DFT results

zinc blende AlN with B on 8.33% of the cation sites and La on 8.33% of the cation sites, stress-free, one quasi-random Al40B4La4N48 cell | HSE06 on r2SCAN+rVV10 geometries (remark: not checked against measurements) | VBM relative to wurtzite, aligned at the anions -0.44 eV | conduction band minimum relative to that of the wurtzite phase, anion-aligned -0.62 eV
sphalerite-type Al0.75Sc0.25N with Mg and Hf occupying 4.17% and 4.17% of the cation sublattice, respectively, fully relaxed Al32Sc12Hf2Mg2N48 supercell, one special quasi-random structure | HSE06 on r2SCAN+rVV10 geometries (remark: not checked against measurements) | VBM relative to wurtzite, aligned at the anions 0.09 eV | conduction band minimum relative to that of the wurtzite phase, anion-aligned -0.58 eV
layered hexagonal Al0.75Sc0.25N (flatness imposed) with an P content of 4.17% on the anion sublattice, fully relaxed Al36Sc12P2N46 supercell, one special quasi-random structure | HSE06 on r2SCAN+rVV10 geometries (remark: not checked against measurements) | VBM relative to wurtzite, aligned at the anions 1.16 eV | conduction band minimum relative to that of the wurtzite phase, anion-aligned -0.20 eV
sphalerite-type AlN with Mg and Zr occupying 25% and 25% of the cation sublattice, respectively, fully relaxed Al24Mg12Zr12N48 supercell, one special quasi-random structure | HSE06 on r2SCAN+rVV10 geometries (remark: not checked against measurements) | VBM relative to wurtzite, aligned at the anions 0.35 eV | conduction band minimum relative to that of the wurtzite phase, anion-aligned -0.83 eV
layered hexagonal Al0.67Sc0.33N co-doped with 4.17 cat% Zn and 4.17 cat% Hf, held flat, fully relaxed Al28Sc16Hf2Zn2N48 supercell, one special quasi-random structure | HSE06 on r2SCAN+rVV10 geometries (remark: not checked against measurements) | VBM relative to wurtzite, aligned at the anions 0.91 eV | conduction band minimum relative to that of the wurtzite phase, anion-aligned -0.51 eV
rock salt ZnO with Li on 16.7% of the cation sites and Sc on 16.7% of the cation sites, stress-free, one quasi-random Zn32Li8Sc8O48 cell | HSE06 on r2SCAN+rVV10 geometries (remark: not checked against measurements) | VBM relative to wurtzite, aligned at the anions -0.13 eV | conduction band minimum relative to that of the wurtzite phase, anion-aligned 0.57 eV
Zn0.67Mg0.33O in the NaCl (B1) structure with 12.5% aluminum on the metal sites and compensating metal vacancies on 6.25% of them, fully relaxed Zn23Mg16Al6O48 supercell, one special quasi-random structure | HSE06 on r2SCAN+rVV10 geometries (remark: not checked against measurements) | VBM relative to wurtzite, aligned at the anions 0.05 eV | conduction band minimum relative to that of the wurtzite phase, anion-aligned 0.76 eV
sphalerite-type Al0.67Sc0.33N with Ca and Ti occupying 8.33% and 8.33% of the cation sublattice, respectively, fully relaxed Al24Sc16Ti4Ca4N48 supercell, one special quasi-random structure | HSE06 on r2SCAN+rVV10 geometries (remark: not checked against measurements) | VBM relative to wurtzite, aligned at the anions -0.14 eV | conduction band minimum relative to that of the wurtzite phase, anion-aligned 0.02 eV
sphalerite-type Al0.75Sc0.25N with Zn and Si occupying 4.17% and 4.17% of the cation sublattice, respectively, fully relaxed Al32Sc12Si2Zn2N48 supercell, one special quasi-random structure | HSE06 on r2SCAN+rVV10 geometries (remark: not checked against measurements) | VBM relative to wurtzite, aligned at the anions 0.24 eV | conduction band minimum relative to that of the wurtzite phase, anion-aligned -0.61 eV
layered hexagonal AlN co-doped with 4.17 cat% B and 4.17 cat% Lu, held flat, fully relaxed Al44B2Lu2N48 supercell, one special quasi-random structure | HSE06 on r2SCAN+rVV10 geometries (remark: not checked against measurements) | VBM relative to wurtzite, aligned at the anions 1.38 eV | conduction band minimum relative to that of the wurtzite phase, anion-aligned 0.01 eV
sphalerite-type ZnO with Sn occupying 4.17% of the cation sublattice and compensating vacancies occupying 4.17% of it, fully relaxed Zn44Sn2O48 supercell, one special quasi-random structure | HSE06 on r2SCAN+rVV10 geometries (remark: not checked against measurements) | VBM relative to wurtzite, aligned at the anions 0.14 eV | conduction band minimum relative to that of the wurtzite phase, anion-aligned -0.13 eV
layered hexagonal GaN co-doped with 4.17 cat% Zn and 4.17 cat% Ge, held flat, fully relaxed Ga44Zn2Ge2N48 supercell, one special quasi-random structure | HSE06 on r2SCAN+rVV10 geometries (remark: not checked against measurements) | VBM relative to wurtzite, aligned at the anions 0.35 eV | conduction band minimum relative to that of the wurtzite phase, anion-aligned -0.05 eV